DFT results

formula & space group & theory & remark & result \\
\hline
Y3MoO6 & R-3 & r2SCAN+U & - & maximum local magnetic moment 1.82 μ_B; saturation magnetization 0.00 T; ferromagnetic stabilization energy relative to the lowest competing magnetic order -1 meV per magnetic atom \\
Zr-Au compound Zr5Au3 & P4/mmm, No. 123 & DFT (r2SCAN) & the magnetic order is undecided & maximum local magnetic moment 0.61 μ_B; saturation magnetization 0.09 T; absolute DOS spin polarization at EF 1 %; ferromagnetic stabilization energy relative to the lowest competing magnetic order -4 meV per magnetic atom \\
YNi3Si2 & C2/m & DFT (r2SCAN) & the magnetic order is undecided & maximum local magnetic moment 0.26 μ_B; saturation magnetization 0.04 T; absolute DOS spin polarization at EF 0.00 %; ferromagnetic stabilization energy relative to the lowest competing magnetic order 2 meV per magnetic atom \\
titanium chromium aluminum carbide TiCr3Al2C2 & P3m1, No. 156 & DFT (r2SCAN) & - & maximum local magnetic moment 1.44 μ_B; saturation magnetization 0.00 T; absolute DOS spin polarization at EF 0.00 %; ferromagnetic stabilization energy relative to the lowest competing magnetic order -54 meV per magnetic atom \\
barium indium oxide Ba9In3O2 & P-3m1, No. 164 & DFT (r2SCAN) & the magnetic order is undecided & maximum local magnetic moment 0.17 μ_B; saturation magnetization 0.05 T; absolute DOS spin polarization at EF 37 % \\
manganese vanadium oxide MnV2O5 & Cmcm, No. 63 & hybrid DFT (HSE06) & - & maximum local magnetic moment 4.14 μ_B; saturation magnetization 0.00 T; ferromagnetic stabilization energy relative to the lowest competing magnetic order -12 meV per magnetic atom \\
Ru-Mn-Al compound Ru2MnAl & Fm-3m, No. 225 & DFT (r2SCAN) & - & maximum local magnetic moment 2.97 μ_B; saturation magnetization 0.00 T; absolute DOS spin polarization at EF 0.00 %; ferromagnetic stabilization energy relative to the lowest competing magnetic order -68 meV per magnetic atom \\
NbV3O8 & Cm & hybrid DFT (HSE06) & - & maximum local magnetic moment 1.44 μ_B; saturation magnetization 0.00 T; ferromagnetic stabilization energy relative to the lowest competing magnetic order -8 meV per magnetic atom \\